First-principles data

At the derived from G0W0 with the Bethe-Salpeter equation (from r2SCAN) level, CsKS (space group P4/nmm, No. 129) shows a theoretical distance of the optical gap E_opt from 3.1 eV of 0.67 eV. According to derived from G0W0 with the Bethe-Salpeter equation (from r2SCAN), CaTi2N2Cl4 (space group C2/m, No. 12) has a theoretical distance of the optical gap E_opt from 3.1 eV of 0.39 eV.